Compound & Space group & System & Functional & Remark & Result & measured \\
\hline
ordered Mn$_2$RuAl$_{0.5}$Ga$_{2.5}$ & I4mm & - & optB88-vdW & not the ground state & net spin moment 0.9 Bohr magnetons per atom & - \\
Sr$_4$Ir$_4$AlSnSi$_2$ & I4mm & - & r2SCAN & - & density ρ 7.646 g/cc; average distance from each atom to its closest neighbor 2.698 Å; unit-cell edge length a 6.053 Å; unit cell dimension c 15.67 Å; average distance between Al and its 4 nearest neighbours 2.491 Å; average distance between Sn and its 4 nearest neighbours 2.674 Å & - \\
Rh2CuGa & Fm-3m & - & PET-OMAD-S (machine-learned potential) & without LO-TO splitting & highest phonon wavenumber at q = 0 (without LO–TO splitting) 228 1/cm & - \\
Pb$_3$HgS$_2$Se$_2$ & R3m & - & r2SCAN & - & computed E$_g$ (direct) 0.899 eV & - \\
CdN6 & C2 & - & PBEsol & - & electron effective mass m* 0.86 m_0 & - \\
K3InBr4 & I4/mmm & - & PBEsol & - & E$_{form}$ -1.6 eV per atom & - \\
Al2Tl2SSe3 & P3m1 & -1% biaxial strain in the (0001) plane & r2SCAN & - & cell volume per atom 23 Å3/atom & - \\
Y$_3$Au$_3$Ag$_3$Al$_2$Ga & Imm2 & +3.6% [001] uniaxial strain & HSE06 & - & density of states N(E) averaged over approximately E$_F$ ± 0.4 eV 0.304 states/eV per atom & - \\
HfTi2N2 & Immm & - & PET-MAD-S 1.6 (machine-learned potential) & - & lowest q = 0 optical phonon frequency ν$_{opt}$ (minus sign if imaginary) 163.3 1/cm & - \\
SrBi2HfO6 & R3 & at 4 GPa & LDA & - & computed E$_g$ (direct) 3.093 eV & - \\
Pb$_2$ZnSn$_3$S$_6$ & C2/m & - & HSE06 & - & electron effective mass m* 0.18 m_0 & - \\
Cd2HfO4 & Cmmm & - & PBEsol & - & electron effective mass m* 0.24 m_0 & - \\
Ba2InAl3 & Cm & - & PBEsol & doubtful & electron-phonon coupling constant λ 0.147; electron MFP at 300 K 18.92 nm & - \\
YAgZnAl$_2$ & I4mm & - & PET-MAD-S 1.6 (machine-learned potential) & - & lowest q = 0 optical phonon frequency ν$_{opt}$ (minus sign if imaginary) 91.65 1/cm & - \\
RhPt$_2$Sn & P4/mmm & uniaxial [110] strain of +2.4%, laterally clamped & HSE06 & - & computed band-gap energy 0.0 eV & - \\
RhIn$_2$ & P4/mmm & - & HSE06 & - & cell volume per atom 21 Å3/atom & - \\
Ga2Al2PSb3 & Cm & - & DD-r²SCANH & - & computed band-gap energy 1.2 eV & - \\
A15-type V$_3$Ge & - & -1% [001] uniaxial strain & PBEsol & - & density ρ 7.201 g/cc; average distance from each atom to its closest neighbor 2.397 Å; shortest V–X distance (X in the first shell) 2.318 Å; largest V–ligand distance in the first coordination shell 2.896 Å; mean transverse normal strain 0.415 % & - \\
Hf$_4$NiZn & Cmmm & lattice parameters set to Hf$_4$PdZn values & r2SCAN & without LO-TO splitting & highest phonon wavenumber at q = 0 (without LO–TO splitting) 171 1/cm & - \\
Hf$_2$Nb$_2$CN$_3$ & P-3m1 & - & WC & - & density of states N(E) averaged over approximately E$_F$ ± 0.2 eV 0.329 states/eV per atom & - \\
MgIn$_2$ & Cmmm & - & r2SCAN & - & unit-cell edge length a 4.573 Å; cell length b 13.86 Å; unit cell dimension c 4.502 Å; density ρ 5.910 g/cc; average distance from each atom to its closest neighbor 3.183 Å & - \\
SrRhSn & P4/nmm & +3% uniaxial strain along [110] & r2SCAN & - & lowest q = 0 optical phonon frequency ν$_{opt}$ (minus sign if imaginary) 71.84 1/cm & - \\
WTeSe$_4$ & P2/m & - & LDA & - & density of states N(E) averaged over approximately E$_F$ ± 0.4 eV 0.490 states/eV per atom & - \\
MoGe$_2$C$_3$ & P3m1 & - & PET-OMat-S (machine-learned potential) & - & cell volume per atom 12 Å3/atom & - \\
BaAgGa3 & I4mm & +0.8% biaxial strain in the (001) plane & BLYP & - & cell volume per atom 26 Å3/atom & - \\
CaTiIrIn & F-43m & - & PBEsol & - & cell volume per atom 18 Å3/atom & - \\
Sr4SSe3 & R-3m & - & LDA & - & computed E$_g$ (direct) 2.621 eV & - \\
In$_6$WO$_{12}$ & R-3 & - & B3LYP & - & computed E$_g$ (direct) 4.055 eV & - \\
SrCa$_2$Bi$_2$ & P-3m1 & - & r2SCAN & - & hole conductivity effective mass (directional harmonic mean) 0.343 m_0 & - \\
AgCu$_6$In & P-6m2 & - & LDA & - & computed band-gap energy 0.0 eV & - \\
LaZnPO & R-3m & -1.5% [11-20] uniaxial strain & HSE03 & - & computed band-gap energy 1.8 eV & unstrained LaZnPO (phase not stated): optical gap 1.7 eV (direct allowed; weak absorption tail below 3 eV, assigned with bulk data and calculations, optical absorption) \\
ordered In$_{0.5}$Al$_{0.5}$Sb & Pmm2 & - & PBEsol & - & transverse wave speed c$_T$ in a polycrystalline solid 2.209 km/s; Debye temperature (elastic) 231.3 K & - \\